DFT results

Ir3Ru (space group P-6m2) | DFT-PBEsol | density of states within about 0.2 eV of the Fermi energy: 1.049 states/eV per atom | average vF: 4.995 10⁵ m/s
ordered Mg0.25Cd0.75Se (space group Pmm2) | DFT (LDA) | cell volume per atom: 27.1 Å3/atom
silver(I) selenide (space group Pnma) | DFT-PBEsol | calculated energy gap: 0.00 eV [observed: Ag2Se (β, orthorhombic, P212121): band gap = 0.15 eV (bulk)]
Li5AgCu4 (space group Cmmm), -1.5% uniaxial strain along [100] | DFT-PBEsol | cell volume per atom: 13.3 Å3/atom